## aqueous [WO2(H2PO4)(OH)(H2O)2], distorted octahedral, singlet, ligand bound by 1 phosphoryl O, protonated at phosphoryl O ×2; ligand, in any protonation state: phosphate
B3LYP-D4/C-PCM with no outer waters results
bond length from W to the ligand's phosphoryl O: 2.014 Å
bond distance between tungsten and the oxo oxygen: 1.730 Å
tungsten–hydroxide bond length: 1.916 Å
minimum W–O(H2O) bond distance: 2.323 Å
longest W–OH2 bond length: 2.339 Å